DFT results

- amorphous ZrO2–Hf3Pd interface: r²SCAN (remark: a learned potential made the glass) work function of the parted electrode 3.613 eV, unrelaxed work of separation 4.156 J/m²
- amorphous HfO2–crystalline Ta3MoN4 interface, interfacial oxygen 4.5 nm⁻²: r²SCAN (remark: a learned potential made the glass) work function of the parted electrode 6.332 eV
- AuMo on amorphous Al2O3: r²SCAN (remark: a learned potential made the glass) work function of the parted electrode 4.574 eV, unrelaxed work of separation 0.703 J/m²
- crystalline WZn on amorphous ZrO2 with 2 O/nm² between them: r²SCAN (remark: a learned potential made the glass) work function of the parted electrode 4.701 eV, unrelaxed work of separation 2.540 J/m²